Calculations on cubic Al (aluminum) (Fm-3m) (under a constant hydrostatic pressure of 4 GPa, in shear on (111) along [11-2], other stresses relaxed, stress and strain counted from the hydrostatic state) with r²SCAN (remark: past the first instability in r2SCAN) yield a bond length d of the most stretched Al–Al pair at a shear strain of 17.5% of 3.058 Å, a bond length d of the most stretched Al–Al pair at a shear strain of 21% of 3.121 Å and a bond length d of the most stretched Al–Al pair at a shear strain of 24.5% of 3.183 Å.